Computed values

The point defect Ga_Si in β-CSi ([defect] = 1×10²⁰ cm⁻³, q = -1, ignoring scattering from mobile carriers) was studied in r2SCAN + T-matrix and Boltzmann transport (remark: this method missed its lab check on dopants that give free carriers; the defect's scattering is probably a little low), where its average phonon-defect scattering rate at 2 THz equals 0.20 ns⁻¹, its average phonon-defect scattering rate at 3 THz equals 1.6 ns⁻¹, its average phonon-defect scattering rate at 4 THz equals 9.9 ns⁻¹, its average phonon-defect scattering rate at 6 THz equals 310 ns⁻¹, its average phonon-defect scattering rate at 8 THz equals 86 ns⁻¹ and its average phonon-defect scattering rate at 12 THz equals 63 ns⁻¹. Within r2SCAN + T-matrix and Boltzmann transport, the point defect N_O in OZn ([defect] = 1×10²⁰ cm⁻³, q = -1, ignoring scattering from mobile carriers) (remark: this method missed its lab check on dopants that give free carriers; the defect's scattering is probably a little low; the longest shear waves are probably too slow) is found to have an average phonon-defect scattering rate at 0.5 THz of 0.0043 ns⁻¹ and an average phonon-defect scattering rate at 1 THz of 0.071 ns⁻¹. Nb on In's site in bixbyite In2O3 (space group Ia-3) (C2-symmetric In site, charge +2, no free-carrier scattering, 1e20 defects/cm³) was studied in r2SCAN + T-matrix and Boltzmann transport (remark: this method missed its lab check on dopants that give free carriers; the defect's scattering is probably a little low), where its average phonon-defect scattering rate at 0.5 THz equals 0.021 ns⁻¹, its average phonon-defect scattering rate at 1 THz equals 0.33 ns⁻¹, its average phonon-defect scattering rate at 1.5 THz equals 1.7 ns⁻¹, its average phonon-defect scattering rate at 2 THz equals 6.0 ns⁻¹, its average phonon-defect scattering rate at 3 THz equals 41 ns⁻¹ and its average phonon-defect scattering rate at 4 THz equals 53 ns⁻¹. The point defect Cuᵢ in Si ([defect] = 1×10²⁰ cm⁻³, q = +1, ignoring scattering from mobile carriers) was studied in PBEsol (partly with r2SCAN force constants) + T-matrix and Boltzmann transport (remark: the same calculation in r2SCAN missed its lab check on dopants that give free carriers), where its average phonon-defect scattering rate at 1 THz equals 0.43 ns⁻¹, its average phonon-defect scattering rate at 1.5 THz equals 13 ns⁻¹, its average phonon-defect scattering rate at 2 THz equals 330 ns⁻¹, its average phonon-defect scattering rate at 3 THz equals 34 ns⁻¹, its average phonon-defect scattering rate at 4 THz equals 57 ns⁻¹ and its average phonon-defect scattering rate at 6 THz equals 81 ns⁻¹. Within r2SCAN + T-matrix and Boltzmann transport, the point defect P_Si in zinc-blende Ge₀.₅Si₀.₅ (space group F-43m, cubic) (ordered host, 1×10²⁰ defects per cm³ in charge state +1, excluding free-carrier scattering) (remark: this method missed its lab check on dopants that give free carriers; the real, disordered material conducts heat much less well) is found to have an average phonon-defect scattering rate at 0.5 THz of 0.00025 ns⁻¹, an average phonon-defect scattering rate at 1 THz of 0.0062 ns⁻¹, an average phonon-defect scattering rate at 1.5 THz of 0.048 ns⁻¹, an average phonon-defect scattering rate at 2 THz of 0.24 ns⁻¹, an average phonon-defect scattering rate at 3 THz of 5.8 ns⁻¹ and an average phonon-defect scattering rate at 4 THz of 4.7 ns⁻¹. The point defect In_Si in β-N₄Si₃ ([defect] = 1×10²⁰ cm⁻³, q = -1, ignoring scattering from mobile carriers) was studied in PBEsol (partly with r2SCAN force constants) + T-matrix and Boltzmann transport (remark: the same calculation in r2SCAN missed its lab check on dopants that give free carriers; the defect's scattering is probably a little low; this method makes the pure crystal's conductivity far too high), where its average phonon-defect scattering rate at 2 THz equals 7.6 ns⁻¹, its average phonon-defect scattering rate at 3 THz equals 230 ns⁻¹, its average phonon-defect scattering rate at 4 THz equals 440 ns⁻¹, its average phonon-defect scattering rate at 6 THz equals 160 ns⁻¹, its average phonon-defect scattering rate at 8 THz equals 170 ns⁻¹ and its average phonon-defect scattering rate at 12 THz equals 130 ns⁻¹. Within PBEsol (partly with r2SCAN force constants) + T-matrix and Boltzmann transport, the point defect Ta_Ga in AsGa (defect conc. 1E20/cm³, zero charge, 2 unpaired e⁻) (remark: the same calculation in r2SCAN missed its lab check; leaves out scattering by the defect's spin or reorientation; from a small supercell, whose images affect the defect strongly) is found to have an average phonon-defect scattering rate at 0.5 THz of 0.079 ns⁻¹, an average phonon-defect scattering rate at 1 THz of 2.0 ns⁻¹, an average phonon-defect scattering rate at 1.5 THz of 43 ns⁻¹, an average phonon-defect scattering rate at 2 THz of 83 ns⁻¹, an average phonon-defect scattering rate at 3 THz of 46 ns⁻¹ and an average phonon-defect scattering rate at 4 THz of 16 ns⁻¹. Within HSE06 (partly with r2SCAN force constants) + T-matrix and Boltzmann transport, the point defect Mnᵢ in AlN ([defect] = 1×10²⁰ cm⁻³, q = +1, ignoring scattering from mobile carriers) (remark: the same calculation in r2SCAN missed its lab check on dopants that give free carriers; the defect's scattering is probably a little low) is found to have an average phonon-defect scattering rate at 2 THz of 0.67 ns⁻¹, an average phonon-defect scattering rate at 3 THz of 3.6 ns⁻¹, an average phonon-defect scattering rate at 4 THz of 12 ns⁻¹, an average phonon-defect scattering rate at 6 THz of 55 ns⁻¹, an average phonon-defect scattering rate at 8 THz of 99 ns⁻¹ and an average phonon-defect scattering rate at 12 THz of 120 ns⁻¹. Within PBEsol (partly with r2SCAN force constants) + T-matrix and Boltzmann transport, the point defect N_O in argutite (GeO₂) ([defect] = 1×10²⁰ cm⁻³, q = -1, ignoring scattering from mobile carriers) (remark: the same calculation in r2SCAN missed its lab check on dopants that give free carriers; the defect's scattering is probably a little low) is found to have an average phonon-defect scattering rate at 1.5 THz of 0.036 ns⁻¹, an average phonon-defect scattering rate at 2 THz of 0.11 ns⁻¹, an average phonon-defect scattering rate at 3 THz of 0.80 ns⁻¹, an average phonon-defect scattering rate at 4 THz of 4.7 ns⁻¹, an average phonon-defect scattering rate at 6 THz of 26 ns⁻¹ and an average phonon-defect scattering rate at 8 THz of 20 ns⁻¹. Within r2SCAN + T-matrix and Boltzmann transport, the point defect Zr_C in diamond (C) (electrically neutral, 1x10^20 defects/cc) (remark: this method missed its lab check) is found to have an average phonon-defect scattering rate at 4 THz of 8.6 ns⁻¹, an average phonon-defect scattering rate at 6 THz of 94 ns⁻¹, an average phonon-defect scattering rate at 8 THz of 460 ns⁻¹, an average phonon-defect scattering rate at 12 THz of 88 ns⁻¹, an average phonon-defect scattering rate at 16 THz of 160 ns⁻¹ and an average phonon-defect scattering rate at 24 THz of 150 ns⁻¹. The point defect As_Mg in MgO ([defect] = 1×10²⁰ cm⁻³, q = +3, ignoring scattering from mobile carriers) was studied in HSE06 (partly with r2SCAN force constants) + T-matrix and Boltzmann transport (remark: the same calculation in r2SCAN missed its lab check on dopants that give free carriers; the defect's scattering is probably a little low), where its average phonon-defect scattering rate at 2 THz equals 1.2 ns⁻¹, its average phonon-defect scattering rate at 3 THz equals 6.6 ns⁻¹, its average phonon-defect scattering rate at 4 THz equals 34 ns⁻¹, its average phonon-defect scattering rate at 6 THz equals 200 ns⁻¹, its average phonon-defect scattering rate at 8 THz equals 140 ns⁻¹ and its average phonon-defect scattering rate at 12 THz equals 190 ns⁻¹. N on Ge's site in diamond-cubic Ge (space group Fd-3m) (charge -1, no free-carrier scattering, 1e20 defects/cm³) was studied in HSE06 (partly with r2SCAN force constants) + T-matrix and Boltzmann transport (remark: the same calculation in r2SCAN missed its lab check on dopants that give free carriers; from a small supercell, whose images affect the defect strongly; the force constants are rough), where its average phonon-defect scattering rate at 0.5 THz equals 0.055 ns⁻¹, its average phonon-defect scattering rate at 1 THz equals 0.95 ns⁻¹, its average phonon-defect scattering rate at 1.5 THz equals 5.7 ns⁻¹, its average phonon-defect scattering rate at 2 THz equals 25 ns⁻¹, its average phonon-defect scattering rate at 3 THz equals 39 ns⁻¹ and its average phonon-defect scattering rate at 4 THz equals 12 ns⁻¹. Within r2SCAN + T-matrix and Boltzmann transport, the point defect Liᵢ in monoclinic HfO₂ ([defect] = 1×10²⁰ cm⁻³, q = +1, ignoring scattering from mobile carriers) (remark: this method missed its lab check on dopants that give free carriers; the defect's scattering is probably a little low; the host's anharmonic force constants fit less well than usual) is found to have an average phonon-defect scattering rate at 1.5 THz of 0.86 ns⁻¹, an average phonon-defect scattering rate at 2 THz of 3.0 ns⁻¹, an average phonon-defect scattering rate at 3 THz of 34 ns⁻¹, an average phonon-defect scattering rate at 4 THz of 37 ns⁻¹, an average phonon-defect scattering rate at 6 THz of 67 ns⁻¹ and an average phonon-defect scattering rate at 8 THz of 75 ns⁻¹. Within PBEsol (partly with r2SCAN force constants) + T-matrix and Boltzmann transport, the point defect Cuᵢ in GaP ([defect] = 1×10²⁰ cm⁻³, q = +1, ignoring scattering from mobile carriers) (remark: the same calculation in r2SCAN missed its lab check on dopants that give free carriers; the defect's scattering is probably a little low) is found to have an average phonon-defect scattering rate at 0.5 THz of 0.016 ns⁻¹, an average phonon-defect scattering rate at 1 THz of 0.58 ns⁻¹, an average phonon-defect scattering rate at 1.5 THz of 19 ns⁻¹, an average phonon-defect scattering rate at 2 THz of 130 ns⁻¹ and an average phonon-defect scattering rate at 3 THz of 49 ns⁻¹. Within PBEsol (partly with r2SCAN force constants) + T-matrix and Boltzmann transport, the point defect Ce_Al in corundum (Al₂O₃) ([defect] = 1×10²⁰ cm⁻³, q = +1, ignoring scattering from mobile carriers) (remark: the same calculation in r2SCAN missed its lab check on dopants that give free carriers; the defect's scattering is probably a little low) is found to have an average phonon-defect scattering rate at 2 THz of 5.3 ns⁻¹, an average phonon-defect scattering rate at 3 THz of 260 ns⁻¹, an average phonon-defect scattering rate at 4 THz of 350 ns⁻¹, an average phonon-defect scattering rate at 6 THz of 130 ns⁻¹, an average phonon-defect scattering rate at 8 THz of 150 ns⁻¹ and an average phonon-defect scattering rate at 12 THz of 180 ns⁻¹. C on B's site in BN (space group F-43m) (charge -1, C relaxed off the site, no free-carrier scattering, 1e20 defects/cm³) was studied in PBEsol (partly with r2SCAN force constants) + T-matrix and Boltzmann transport (remark: the same calculation in r2SCAN missed its lab check on dopants that give free carriers; the defect's scattering is probably a little low), where its average phonon-defect scattering rate at 3 THz equals 0.16 ns⁻¹, its average phonon-defect scattering rate at 4 THz equals 0.57 ns⁻¹, its average phonon-defect scattering rate at 6 THz equals 4.2 ns⁻¹, its average phonon-defect scattering rate at 8 THz equals 33 ns⁻¹, its average phonon-defect scattering rate at 12 THz equals 69 ns⁻¹ and its average phonon-defect scattering rate at 16 THz equals 98 ns⁻¹. Zn on Al's site in AlSb (space group F-43m) (charge -1, no free-carrier scattering, 1e20 defects/cm³) was studied in r2SCAN + T-matrix and Boltzmann transport (remark: this method missed its lab check on dopants that give free carriers; the defect's scattering is probably a little low), where its average phonon-defect scattering rate at 0.5 THz equals 0.011 ns⁻¹, its average phonon-defect scattering rate at 1 THz equals 0.33 ns⁻¹, its average phonon-defect scattering rate at 1.5 THz equals 13 ns⁻¹, its average phonon-defect scattering rate at 2 THz equals 34 ns⁻¹ and its average phonon-defect scattering rate at 3 THz equals 22 ns⁻¹. S on P's site in zinc-blende BP (space group F-43m) (charge +1, no free-carrier scattering, 1e20 defects/cm³) was studied in HSE06 (partly with r2SCAN force constants) + T-matrix and Boltzmann transport (remark: the same calculation in r2SCAN missed its lab check on dopants that give free carriers), where its average phonon-defect scattering rate at 1.5 THz equals 0.0015 ns⁻¹, its average phonon-defect scattering rate at 2 THz equals 0.0048 ns⁻¹, its average phonon-defect scattering rate at 3 THz equals 0.024 ns⁻¹, its average phonon-defect scattering rate at 4 THz equals 0.078 ns⁻¹, its average phonon-defect scattering rate at 6 THz equals 0.49 ns⁻¹ and its average phonon-defect scattering rate at 8 THz equals 2.8 ns⁻¹. The point defect Li_Be in wurtzite BeO ([defect] = 1×10²⁰ cm⁻³, q = -1, ignoring scattering from mobile carriers) was studied in HSE06 (partly with r2SCAN force constants) + T-matrix and Boltzmann transport (remark: the same calculation in r2SCAN missed its lab check on dopants that give free carriers; the defect's scattering is probably a little low), where its average phonon-defect scattering rate at 3 THz equals 0.29 ns⁻¹, its average phonon-defect scattering rate at 4 THz equals 0.97 ns⁻¹, its average phonon-defect scattering rate at 6 THz equals 6.4 ns⁻¹, its average phonon-defect scattering rate at 8 THz equals 35 ns⁻¹, its average phonon-defect scattering rate at 12 THz equals 68 ns⁻¹ and its average phonon-defect scattering rate at 16 THz equals 55 ns⁻¹. Within r2SCAN + T-matrix and Boltzmann transport, the point defect Ge_Sb in GaSb ([defect] = 1×10²⁰ cm⁻³, q = -1, ignoring scattering from mobile carriers) (remark: this method missed its lab check on dopants that give free carriers; the defect's scattering is probably a little low) is found to have an average phonon-defect scattering rate at 0.5 THz of 0.010 ns⁻¹, an average phonon-defect scattering rate at 1 THz of 0.24 ns⁻¹, an average phonon-defect scattering rate at 1.5 THz of 3.8 ns⁻¹, an average phonon-defect scattering rate at 2 THz of 16 ns⁻¹ and an average phonon-defect scattering rate at 3 THz of 3.0 ns⁻¹. The point defect H_O in β-Ga₂O₃ (space group C2/m, monoclinic) (3-fold O site (bonded to 2 tetrahedral Ga), q = +1, without phonon–carrier scattering, defect density 1e20 cm⁻³) was studied in HSE06 (partly with r2SCAN force constants) + T-matrix and Boltzmann transport (remark: the same calculation in r2SCAN missed its lab check on dopants that give free carriers; the defect's scattering is probably a little low; the longest shear waves are probably too slow), where its average phonon-defect scattering rate at 1 THz equals 0.18 ns⁻¹. The point defect Feᵢ in AlAs (defect conc. 1E20/cm³, zero charge, 2 unpaired e⁻) was studied in PBEsol (partly with r2SCAN force constants) + T-matrix and Boltzmann transport (remark: the same calculation in r2SCAN missed its lab check; leaves out scattering by the defect's spin or reorientation), where its average phonon-defect scattering rate at 0.5 THz equals 0.028 ns⁻¹, its average phonon-defect scattering rate at 1 THz equals 0.55 ns⁻¹, its average phonon-defect scattering rate at 1.5 THz equals 4.1 ns⁻¹, its average phonon-defect scattering rate at 2 THz equals 23 ns⁻¹, its average phonon-defect scattering rate at 3 THz equals 40 ns⁻¹ and its average phonon-defect scattering rate at 4 THz equals 60 ns⁻¹. Within PBEsol (partly with r2SCAN force constants) + T-matrix and Boltzmann transport, the point defect C_P in InP ([defect] = 1×10²⁰ cm⁻³, q = -1, ignoring scattering from mobile carriers) (remark: the same calculation in r2SCAN missed its lab check on dopants that give free carriers; the defect's scattering is probably a little low) is found to have an average phonon-defect scattering rate at 0.5 THz of 0.0069 ns⁻¹, an average phonon-defect scattering rate at 1 THz of 0.28 ns⁻¹, an average phonon-defect scattering rate at 1.5 THz of 6.6 ns⁻¹, an average phonon-defect scattering rate at 2 THz of 42 ns⁻¹ and an average phonon-defect scattering rate at 3 THz of 47 ns⁻¹. The point defect Nb_In in GaInO₄Zn (space group R3m, rhombohedral) (ordered host, 1×10²⁰ defects per cm³ in charge state +2, excluding free-carrier scattering) was studied in PBEsol (partly with r2SCAN force constants) + T-matrix and Boltzmann transport (remark: the same calculation in r2SCAN missed its lab check on dopants that give free carriers; the defect's scattering is probably a little low; the change in the bonds probably reaches beyond the atoms calculated; the real, disordered material conducts heat much less well), where its average phonon-defect scattering rate at 0.5 THz equals 0.030 ns⁻¹, its average phonon-defect scattering rate at 1 THz equals 0.41 ns⁻¹, its average phonon-defect scattering rate at 1.5 THz equals 3.1 ns⁻¹, its average phonon-defect scattering rate at 2 THz equals 53 ns⁻¹, its average phonon-defect scattering rate at 3 THz equals 63 ns⁻¹ and its average phonon-defect scattering rate at 4 THz equals 80 ns⁻¹.